Task: estimate the GGA-PBEsol result for Hf2GeSi3(100) surface (C2) (4.4 Å film).
Answer: vacuum work function 4.18 eV

Task: estimate the GGA-PBEsol result for the (11-20) surface of In2Bi intermetallic (P-6m2) (10.9 Å film).
Answer: vacuum work function 4.08 eV

Q: What does revPBE give for the (110) surface of tantalum carbide TaC (F-43m) (8.5 Å film)?
A: The vacuum work function is 3.96 eV.
In experiments on TaC (Fm-3m), the work function is 3.8 eV.

Q: What does WC give for a (010)-oriented film of titanium ruthenium oxide TiRuO4 (about 13 Å thick ({110} on the underlying tetragonal axes), with S for the outermost O)?
A: The vacuum work function is 5.04 eV.

Task: estimate the r²SCAN+D3(BJ) result for an ultrathin sheet of hafnium tin selenide HfSnSe4 (P2/m) (3 layers).
Answer: vacuum work function 6.15 eV

Q: What does r²SCAN give for the (100) surface of tungsten chromium silicide WCrSi4 (C2/m) (11.5 Å film) (remark: doubtful)?
A: The vacuum work function is 4.44 eV.

Q: What does GGA-PBEsol give for orthorhombic Ag3Sn(100) surface (9.6 Å film)?
A: The vacuum work function is 4.59 eV.

Q: What does optB86b-vdW give for a (001) film of MgO (about 10 Å thick, with Ni for the outermost Mg)?
A: The vacuum work function is 4.75 eV.

Task: estimate the r²SCAN+rVV10 result for the (0001) surface of WMo2 (P-3m1) (5.4 Å film).
Answer: vacuum work function 4.07 eV

Task: estimate the GGA-PBEsol result for the (10-10) surface of titanium indium nitride Ti2InN3 (P-3m1) (8.0 Å film).
Answer: vacuum work function 3.75 eV

Task: estimate the GGA-PBE result for the As_{S} defect (next to 2 Mo and 1 Nb) in a sheet of niobium molybdenum sulfide NbMoS4 (12.5% As) (remark: doubtful).
Answer: vacuum work function 5.89 eV

Task: estimate the RPBE result for the (100) surface of AuCuAl2 intermetallic (P21/m) (12.4 Å film).
Answer: vacuum work function 4.11 eV

Task: estimate the GGA-PBE result for the (100) surface of Pt2GeSi (Pmn21) (7.3 Å film).
Answer: vacuum work function 4.74 eV

Q: What does GGA-PBE give for the (001) surface of In (Im-3m) (5.7 Å film)?
A: The vacuum work function is 4.03 eV.
In the lab, In (tetragonal, In type, I4/mmm) shows a work function of 4.08 eV.

Task: estimate the GGA-PBE result for the (110) surface of ZrSi2 (Cmcm) (14.3 Å film).
Answer: vacuum work function 3.10 eV
Measurements on ZrSi2 (Cmcm) find a work function of 3.8 eV (298 K).

Q: What does GGA-PBE give for the (110) surface of TiNbRu2 (P4/mmm) (4.3 Å film)?
A: The vacuum work function is 4.41 eV.